DFT-r2SCAN gives V₄CrMo₃ in Fmmm a lowest zone-center optical phonon frequency (negative if imaginary) of 172.3 cm^-1. DFT-r2SCAN gives KTlSeS in Ima2 (+2.25% uniaxial strain along [010]) a lowest zone-center optical phonon frequency (negative if imaginary) of 41.29 cm^-1, a mean high-frequency relative permittivity of 5.905 and a long-wavelength index of refraction (isotropic average) of 2.430. DFT-PBEsol gives CuAgZnSiSTe₃ in P1 ((001) biaxial strain, ε = -0.8%) a lowest zone-center optical phonon frequency (negative if imaginary) of 40.56 cm^-1. DFT-r2SCAN gives HfPtPdCu in I-4m2 (+2.4% biaxial strain in the (001) plane) a lowest zone-center optical phonon frequency (negative if imaginary) of 118.4 cm^-1.